{"compound": "reduced-density amorphous InGaZnO4 (ρ = 5.53 g cm⁻³)", "system": "O atom (bonded to 2 In and 1 Ga; 3.82 Å from the defect) at an O vacancy holding two H (charge +2; as one H on metal and a hydroxyl; the missing O was bonded to 3 In and 1 Ga; nearest metals Ga at 1.9 Å, In at 2.3 Å, In at 2.4 Å, In at 2.6 Å and In at 3.5 Å)", "method": "HSE06 on r2SCAN geometries", "remark": "such values missed their lab check; a learned potential made the glass; includes a lasting rearrangement of the glass", "quadrupole coupling C_Q of ¹⁷O [MHz]": 6.32}
{"compound": "In-Ga-Zn oxide (amorphous, 10:1:1 metal atomic ratio)", "system": "O atom (bonded to 3 In; 3.92 Å from the defect) at interstitial H (charge -1; as H on metal; nearest metals In at 1.7 Å, In at 2.2 Å, Zn at 2.3 Å, Zn at 3.4 Å and In at 3.5 Å)", "method": "r2SCAN meta-GGA", "remark": "such values missed their lab check; a learned potential made the glass; usually not the lowest form at this charge; includes a lasting rearrangement of the glass", "quadrupole coupling C_Q of ¹⁷O [MHz]": 4.63, "field-gradient asymmetry η": 0.31}
{"compound": "amorphous-phase In2O3", "system": "O atom (bonded to 3 In; 3.81 Å from the defect) at interstitial H (charge +1; as a hydroxyl; nearest metals In at 2.7 Å, In at 2.8 Å, In at 3.1 Å, In at 3.2 Å and In at 3.2 Å)", "method": "LAK on r2SCAN geometries", "remark": "such values missed their lab check; a learned potential made the glass; includes a lasting rearrangement of the glass", "quadrupole coupling C_Q of ¹⁷O [MHz]": 4.99}
{"compound": "In-Ga-Zn oxide (amorphous, 2:1:1 metal atomic ratio)", "system": "O atom (of a hydroxyl; neighbours Ga at 2.02 Å (which has 3 O), In at 2.19 Å (5 O), In at 2.29 Å (7 O); H at 1.043 Å; 1.04 Å from the defect) at interstitial H (charge -1; as a hydroxyl; nearest metals Ga at 2.4 Å, In at 2.7 Å, In at 2.7 Å, In at 2.8 Å and In at 2.8 Å)", "method": "r2SCAN meta-GGA", "remark": "such values missed their lab check; a learned potential made the glass; metals trap two of the electrons, and in HSE06 such forms are almost never as stable as charge +1", "quadrupole coupling C_Q of ¹⁷O [MHz]": 3.18, "field-gradient asymmetry η": 0.58}